Computed values

GGA-PBEsol predicts that ordered Sn$_{0.5}$Si$_{0.5}$O$_2$ (space group Cmmm) ((100)-plane biaxial strain: -4.5%) has a first-shell O bond distance (max.) of 2.189 Å and a lattice strain Δd/d$_0$ of the (100) planes of 2.248 %.
GGA-PBE gives ordered Ge$_{0.5}$Si$_{0.5}$O$_2$ (space group C2) ([100] axis strained uniaxially by +1.2%) a first-shell O bond distance (max.) of 1.770 Å and an avg. transverse strain ε$_T$ of -0.202 %.
rev-vdW-DF2 predicts that CuGaO2 (space group Cmc21) (-0.75% biaxial strain in the (001) plane) has a first-shell O bond distance (max.) of 2.159 Å and a lattice strain Δd/d$_0$ of the (001) planes of 1.023 %.
rev-vdW-DF2 predicts that Sn$_2$OF$_2$ (space group C2/m) ([001] axis strained uniaxially by -0.75%) has a first-shell O bond distance (max.) of 2.125 Å and an avg. transverse strain ε$_T$ of 0.290 %.
GGA-PBEsol predicts that Sn$_2$GeSiO$_8$ (space group C2) ((100)-plane biaxial strain: +0.75%) has a first-shell O bond distance (max.) of 1.967 Å and a lattice strain Δd/d$_0$ of the (100) planes of -0.582 %.
GGA-PBEsol gives Hf3N2O3 (space group Cmcm) (-1.5% uniaxial strain along [100]) a first-shell O bond distance (max.) of 2.312 Å and an avg. transverse strain ε$_T$ of 0.527 %.
GGA-PBEsol gives SnGeSi$_2$O$_8$ (space group Pmmm) ([010] axis strained uniaxially by +0.8%) a first-shell O bond distance (max.) of 2.211 Å and an avg. transverse strain ε$_T$ of -0.066 %.
GGA-PBEsol predicts that LaScAl$_2$O$_6$ (space group Imm2) (under an applied pressure of 3 GPa) has a first-shell O bond distance (max.) of 2.132 Å and a volume strain ε$_V$ of -1.449 %.
GGA-PBE gives Pb$_2$OFCl (space group Cmme) ((001)-plane biaxial strain: +2.4%) a first-shell O bond distance (max.) of 2.352 Å and a lattice strain Δd/d$_0$ of the (001) planes of -1.059 %.
GGA-PBE predicts that WCrO4 (space group Cmmm) has a first-shell O bond distance (max.) of 2.017 Å.
GGA-PBE gives ZrSi$_2$O$_6$ (space group C222) a first-shell O bond distance (max.) of 1.633 Å.
GGA-PBEsol predicts that WTiO$_4$ (space group Cmmm) ((100)-plane biaxial strain: -0.5%) has a first-shell O bond distance (max.) of 2.007 Å and a lattice strain Δd/d$_0$ of the (100) planes of 0.188 %.
DFT-LDA gives SrTiO$_2$Se (space group Pmm2) (under an applied pressure of 7.5 GPa) a first-shell O bond distance (max.) of 1.916 Å and a volume strain ε$_V$ of -9.026 %.
GGA-PBE gives La$_2$NiSnO$_6$ (space group P2$_1$/c) ((001)-plane biaxial strain: +0.5%) a first-shell O bond distance (max.) of 2.136 Å and a lattice strain Δd/d$_0$ of the (001) planes of -0.494 %.
GGA-PBEsol predicts that brookite TiO2 (space group Pbca) has a first-shell O bond distance (max.) of 2.052 Å.
r²SCAN gives Ta$_2$O$_5$ (tantala) (space group Cmmm) ([100] axis strained uniaxially by +1.6%) a first-shell O bond distance (max.) of 2.190 Å and an avg. transverse strain ε$_T$ of -0.446 %.
GGA-PBEsol gives ordered Sn$_{0.5}$Ge$_{0.5}$O$_2$ (space group Cmmm) ((001)-plane biaxial strain: -0.75%) a first-shell O bond distance (max.) of 2.063 Å and a lattice strain Δd/d$_0$ of the (001) planes of 0.540 %.
GGA-PBEsol predicts that Pb$_2$ZrTiO$_6$ (PZT 50/50) (space group Pmm2) ((100)-plane biaxial strain: -1%) has a first-shell O bond distance (max.) of 2.081 Å and a lattice strain Δd/d$_0$ of the (100) planes of 0.759 %.
GGA-PBEsol predicts that MgTiO$_3$ (magnesium metatitanate) (space group C2/m) ((001)-plane biaxial strain: +4.5%) has a first-shell O bond distance (max.) of 2.596 Å and a lattice strain Δd/d$_0$ of the (001) planes of -3.905 %.
GGA-PBEsol predicts that LiInHf$_2$O$_6$ (space group Pmm2) (under an applied pressure of 6 GPa) has a first-shell O bond distance (max.) of 2.298 Å and a volume strain ε$_V$ of -5.849 %.
GGA-PBEsol gives karrooite (MgTi2O5) (space group Cmcm) (at 6 GPa) a first-shell O bond distance (max.) of 2.166 Å and a volume strain ε$_V$ of -3.245 %.
GGA-PBEsol gives ordered W$_{0.5}$Mo$_{0.5}$O$_3$ (space group P2$_1$/m) ((001)-plane biaxial strain: -0.5%) a first-shell O bond distance (max.) of 1.898 Å and a lattice strain Δd/d$_0$ of the (001) planes of 0.405 %.
GGA-PBE gives WCr$_3$O$_8$ (space group Pm) ((001)-plane biaxial strain: -1.5%) a first-shell O bond distance (max.) of 2.104 Å and a lattice strain Δd/d$_0$ of the (001) planes of 1.149 %.
r²SCAN gives Ba$_2$CdGeO$_5$ (space group Pmm2) a first-shell O bond distance (max.) of 2.207 Å.